Relaxed structures from a DFT study of N on P's site next to Si on In's site in InP (F-43m)

They can include metastable forms, forms that only their symmetry keeps from distorting, and reference structures, such as a clean host or a free molecule. Many lattices were held, and may come from another functional. Learned potentials proposed many of the starting structures, and made any amorphous part.

A supercell with the defect (31 In, 1 N, 31 P and 1 Si atoms, charge +1), relaxed in r2SCAN:
64
Lattice="0 0 11.8134 0 11.8135 0 -11.8135 0 0" pbc="T T T"
In -0.024 0.041 0.033
In -8.901 2.979 0.031
In -5.873 5.903 0.004
In -2.949 8.83 0.007
In -2.744 3.028 0.211
In -0.076 5.695 0.212
P -4.392 1.521 1.483
P -7.38 4.432 1.475
P -10.381 7.345 1.477
P -4.332 7.287 1.511
P -1.479 10.335 1.476
P -7.41 10.363 1.486
P -10.557 1.698 1.591
N -1.242 4.194 1.713
Si -0.207 3.159 2.748
In -2.924 0.039 2.932
In -5.911 2.959 2.948
In -2.744 5.695 2.879
In -8.901 5.876 2.927
In -5.881 8.833 2.95
In -0.006 8.86 2.944
In -8.932 0.073 2.956
P -1.361 1.696 4.21
P -10.558 4.315 4.209
P -7.391 1.487 4.42
P -4.392 4.424 4.386
P -1.472 7.345 4.384
P -7.41 7.357 4.418
P -10.349 10.344 4.415
P -4.403 10.359 4.419
In -11.807 0.073 5.834
In -8.932 2.951 5.833
In -5.909 0.002 5.905
In -2.924 2.974 5.867
In -5.894 5.911 5.886
In -0.025 5.874 5.866
In -2.957 8.845 5.889
In -8.868 8.863 5.901
P -10.349 1.492 7.376
P -4.403 1.487 7.361
P -7.41 4.421 7.358
P -1.479 4.43 7.386
P -10.35 7.355 7.359
P -4.419 7.372 7.391
P -7.386 10.337 7.383
P -1.464 10.362 7.358
In -8.866 0.007 8.856
In -2.956 0.016 8.875
In -5.881 2.957 8.887
In -0.006 2.963 8.86
In -8.877 5.915 8.874
In -2.95 5.9 8.89
In -0.004 8.83 8.89
In -5.903 8.864 8.857
P -7.371 7.375 10.346
P -4.418 10.329 10.349
P -7.409 1.49 10.363
P -1.472 1.522 10.375
P -10.381 4.429 10.375
P -4.332 4.396 10.433
P -1.446 7.284 10.436
P -10.35 10.362 10.363
In -5.894 0.021 11.809
In -8.877 8.847 11.806

A supercell with the defect (31 In, 1 N, 31 P and 1 Si atoms, charge +1), relaxed in HSE06:
64
Lattice="0 0 11.8134 0 11.8135 0 -11.8135 0 0" pbc="T T T"
In -0.024 0.041 0.033
In -8.902 2.98 0.031
In -5.872 5.902 0.004
In -2.949 8.83 0.008
In -2.744 3.023 0.211
In -0.073 5.696 0.211
P -4.392 1.521 1.484
P -7.381 4.433 1.474
P -10.381 7.345 1.478
P -4.332 7.286 1.511
P -1.479 10.336 1.476
P -7.41 10.363 1.486
P -10.558 1.698 1.591
N -1.245 4.197 1.71
Si -0.21 3.162 2.745
In -2.924 0.04 2.932
In -5.911 2.959 2.947
In -2.744 5.696 2.883
In -8.902 5.876 2.926
In -5.881 8.832 2.95
In -0.007 8.86 2.943
In -8.932 0.073 2.958
P -1.362 1.696 4.211
P -10.558 4.316 4.208
P -7.391 1.487 4.419
P -4.392 4.423 4.385
P -1.471 7.345 4.384
P -7.41 7.356 4.416
P -10.349 10.344 4.414
P -4.403 10.359 4.419
In -11.805 0.072 5.834
In -8.932 2.948 5.833
In -5.908 0.002 5.905
In -2.924 2.975 5.867
In -5.894 5.91 5.886
In -0.025 5.874 5.865
In -2.956 8.845 5.89
In -8.868 8.862 5.901
P -10.35 1.493 7.376
P -4.403 1.487 7.361
P -7.41 4.42 7.357
P -1.479 4.431 7.385
P -10.351 7.356 7.359
P -4.419 7.371 7.391
P -7.387 10.337 7.383
P -1.463 10.362 7.358
In -8.866 0.007 8.857
In -2.955 0.016 8.874
In -5.88 2.957 8.887
In -0.007 2.963 8.86
In -8.876 5.914 8.873
In -2.949 5.899 8.891
In -0.004 8.83 8.891
In -5.903 8.863 8.857
P -7.371 7.374 10.345
P -4.418 10.33 10.349
P -7.41 1.491 10.364
P -1.471 1.522 10.375
P -10.381 4.429 10.375
P -4.332 4.396 10.435
P -1.447 7.284 10.437
P -10.35 10.362 10.364
In -5.894 0.021 11.81
In -8.877 8.847 11.806

A supercell with the defect (31 In, 1 N, 31 P and 1 Si atoms, charge +1), relaxed in PBEsol:
64
Lattice="0 0 11.8134 0 11.8135 0 -11.8135 0 0" pbc="T T T"
In -0.028 0.041 0.033
In -8.901 2.982 0.031
In -5.871 5.904 0.003
In -2.951 8.829 0.006
In -2.741 3.032 0.214
In -0.079 5.691 0.215
P -4.393 1.523 1.482
P -7.378 4.433 1.474
P -10.382 7.346 1.477
P -4.334 7.288 1.512
P -1.48 10.332 1.476
P -7.41 10.362 1.485
P -10.553 1.694 1.586
N -1.247 4.199 1.707
Si -0.205 3.157 2.749
In -2.924 0.04 2.93
In -5.911 2.958 2.948
In -2.741 5.693 2.874
In -8.901 5.876 2.925
In -0.006 8.86 2.944
In -8.932 0.072 2.956
In -5.881 8.833 2.952
P -1.364 1.692 4.214
P -10.554 4.32 4.213
P -7.39 1.486 4.421
P -4.393 4.425 4.384
P -1.473 7.345 4.383
P -7.41 7.356 4.417
P -10.348 10.343 4.415
P -4.403 10.359 4.419
In -11.806 0.071 5.836
In -8.931 2.95 5.835
In -5.908 0.001 5.905
In -2.923 2.977 5.866
In -5.893 5.911 5.885
In -0.028 5.873 5.865
In -2.957 8.845 5.889
In -8.868 8.861 5.902
P -10.348 1.492 7.378
P -4.402 1.487 7.36
P -7.409 4.422 7.358
P -1.48 4.431 7.388
P -10.351 7.354 7.358
P -4.419 7.372 7.39
P -7.387 10.337 7.383
P -1.465 10.361 7.359
In -8.867 0.005 8.859
In -2.957 0.018 8.875
In -5.879 2.955 8.886
In -0.006 2.963 8.86
In -8.877 5.915 8.874
In -2.95 5.902 8.892
In -0.002 8.829 8.89
In -5.903 8.864 8.856
P -7.371 7.376 10.345
P -4.419 10.329 10.348
P -7.409 1.49 10.364
P -1.473 1.523 10.375
P -10.381 4.43 10.374
P -4.333 4.395 10.432
P -1.444 7.284 10.437
P -10.351 10.362 10.365
In -5.893 0.021 11.808
In -8.878 8.846 11.805

A supercell with the defect (31 In, 1 N, 31 P and 1 Si atoms, charge +1), relaxed in RPBE:
64
Lattice="0 0 11.8134 0 11.8135 0 -11.8135 0 0" pbc="T T T"
In -0.022 0.043 0.034
In -8.904 2.978 0.033
In -5.872 5.903 0.003
In -2.952 8.828 0.007
In -2.742 3.027 0.213
In -0.076 5.693 0.213
P -4.395 1.521 1.481
P -7.38 4.433 1.474
P -10.381 7.347 1.475
P -4.332 7.284 1.516
P -1.481 10.334 1.475
P -7.41 10.364 1.486
P -10.559 1.699 1.597
N -1.242 4.193 1.714
Si -0.201 3.151 2.755
In -2.923 0.042 2.933
In -5.914 2.958 2.948
In -2.742 5.694 2.88
In -8.904 5.874 2.929
In -5.881 8.834 2.947
In -0.007 8.861 2.943
In -8.934 0.074 2.951
P -1.356 1.697 4.209
P -10.559 4.309 4.208
P -7.391 1.486 4.421
P -4.395 4.426 4.385
P -1.473 7.347 4.385
P -7.411 7.357 4.415
P -10.349 10.343 4.414
P -4.402 10.36 4.419
In -11.809 0.075 5.831
In -8.934 2.955 5.832
In -5.908 0.002 5.905
In -2.923 2.974 5.865
In -5.894 5.912 5.885
In -0.023 5.872 5.864
In -2.955 8.846 5.89
In -8.868 8.863 5.901
P -10.349 1.493 7.376
P -4.402 1.487 7.36
P -7.41 4.421 7.356
P -1.481 4.432 7.386
P -10.351 7.355 7.358
P -4.418 7.371 7.391
P -7.387 10.337 7.383
P -1.462 10.363 7.357
In -8.866 0.007 8.857
In -2.955 0.016 8.874
In -5.879 2.96 8.886
In -0.007 2.964 8.859
In -8.876 5.914 8.874
In -2.951 5.902 8.893
In -0.006 8.83 8.891
In -5.904 8.864 8.856
P -7.37 7.375 10.346
P -4.418 10.328 10.348
P -7.41 1.492 10.363
P -1.473 1.521 10.373
P -10.381 4.431 10.373
P -4.331 4.391 10.436
P -1.441 7.283 10.439
P -10.35 10.363 10.364
In -5.894 0.021 11.808
In -8.876 8.847 11.806
